Calculated properties

When Ga on As's site next to Ga on As's site in zinc-blende GaAs (space group F-43m) (charge 0, spin 1, about Cs symmetry, nucleus: As with 4 Ga at 2.44 to 2.46 Å, 4.11 Å from the atom with the most spin, mean of 2 alike) is calculated with DFT-HSE06 (remark: the ground state is unsure; the isotropic part lacks core polarization; in a test radical the isotropic part was over 25% off the all-electron value), the isotropic ⁷⁵As hyperfine coupling a is 15.0 MHz and the axial ⁷⁵As hyperfine coupling b (A∥ = a + 2b) is 7.42 MHz.